First-principles data

Compound & Case & Method & Remark & Enthalpy at 298 K with respect to the infinitely separated reactants [kJ/mol] \\
\hline
the reactant complex of the gas-phase oxidative addition Ru(CH3)Cp(CO) + CH3OH → RuH(CH3O)(CH3)Cp(CO) & singlet & PW6B95-D3(BJ)//ωB97X-D3(BJ) & not checked against measurements & -69.4 \\
intermediate of the gas-phase silylation Rh(acac)(cod) + SiHCl3 → Rh(SiCl3)(cod) + Hacac & singlet, whose only reacting bonds are the old Rh-O and the new Rh-Si; Hacac: acetylacetone (enol), acac: acetylacetonate, cod: 1,5-cyclooctadiene & PW6B95-D3(BJ)//ωB97X-D3(BJ) & not checked against measurements & -7.8 \\
reactant complex of the gas-phase ligand exchange Ru(C2H5)Cp(CO)2 + Al(CH3)3 → Ru(C2H5)(CH3)(CO)2 + Al(CH3)2Cp & calculated as a singlet & ωB97M-V//ωB97X-D3(BJ) & not checked against measurements & -36.3 \\
pre-reaction complex of the gas-phase ligand exchange TaH₂F₃ + AlH₃ → TaH₃F₂ + AlH₂F & calculated as a singlet & r²SCAN-D4//ωB97X-D3(BJ) & not checked against measurements & -143.2 \\